Simulation summary

Pb_In (site 2 of 2) in BiIn₃Te₄ [Pmmn, orthorhombic] (1 out of 12) was studied in HSE06 hybrid DFT (remark: doubtful: it includes the strain energy of another functional's geometry), where its energy of substitution equals -0.15 eV. Within MACE-MPA-0 (machine-learned potential), Ga substituting for Ge in Nb2BGe [P63/mmc] (1 in 8) is found to have an energy of substitution of 0.16 eV. Within DFT (PBEsol), Zn_Al in Al₂CaMgPt₂ [P-3m1, trigonal] (1 out of 12) is found to have an energy of substitution of 0.59 eV. Within DFT (PBEsol), Al_Ge in BeGeNa₂Se₄ [I-4, tetragonal] (1 out of 4) is found to have an energy of substitution of -0.35 eV. Within WC, Li_Cu (6-fold site) in Cu₃Ni₃S₈ [R-3m, rhombohedral] (1 out of 6) (remark: doubtful: it includes the strain energy of another functional's geometry) is found to have an energy of substitution of -0.91 eV. Sr_K in I₅KNa₄ [Immm, orthorhombic] (1 out of 5) was studied in r2SCAN+SOC (remark: doubtful: it includes the strain energy of another functional's geometry), where its energy of substitution equals 1.37 eV. Within HSE06 hybrid DFT, Zn_Al (site 1 of 2) in Al₃GaIn₂Sb₆ [Pmm2, orthorhombic] (1 out of 6) (remark: doubtful: it includes the strain energy of another functional's geometry) is found to have an energy of substitution of 0.78 eV. Within r2SCAN meta-GGA, Al_Ge in GeIn₂NiO₆ [R3, rhombohedral] (1 out of 4) is found to have an energy of substitution of -2.22 eV.